[PET-OMAD-S (machine-learned potential)] Pd13Tl9 (space group P-3m1), neutral Pd interstitial, 44-atom cell, Tl-rich: defect formation enthalpy ΔHf = 1.16 eV
[AM05] Cu9Ag2Ca (space group C2/m, monoclinic), neutral O interstitial (O(i)), 36-atom cell, from the pure elements (remark: doubtful: it includes the strain energy of another functional's geometry): defect formation enthalpy ΔHf = -1.02 eV
[LDA] MgHgZn2Te4 (space group P3m1), neutral Te vacancy (next to 3 Hg and 1 Zn), 32-atom cell, from the pure elements (remark: doubtful: it includes the strain energy of another functional's geometry): defect formation enthalpy ΔHf = 2.48 eV
[optPBE-vdW] AlCoTa4 (space group P4/mcc, tetragonal), neutral O interstitial (O(i)), 24-atom cell, from the pure elements (remark: doubtful: it includes the strain energy of another functional's geometry): defect formation enthalpy ΔHf = -2.58 eV
[HSE06] Al7InP5As3 (space group Cm, monoclinic), neutral Al vacancy defect (v(Al)) (site 7 of 7), 32-atom cell, from the pure elements (remark: doubtful: it includes the strain energy of another functional's geometry): defect formation enthalpy ΔHf = 4.12 eV
[PET-MAD-S 1.6 (machine-learned potential)] Zr2Ti4MoN7 (space group P-1), neutral N vacancy (next to 1 Mo, 4 Ti and 1 Zr), 42-atom cell, from the pure elements: defect formation enthalpy ΔHf = 2.03 eV
[BEEF-vdW] NiIr5La8 (space group I-4, tetragonal), neutral Ir vacancy defect (v(Ir)) (site 1 of 2), 28-atom cell, from the pure elements (remark: doubtful: it includes the strain energy of another functional's geometry): defect formation enthalpy ΔHf = 1.38 eV
[PBEsol] CuRu4Ti5 (space group P4/m, tetragonal), neutral Ti vacancy defect (v(Ti)) (next to 8 Ru), 30-atom cell, from the pure elements: defect formation enthalpy ΔHf = 3.50 eV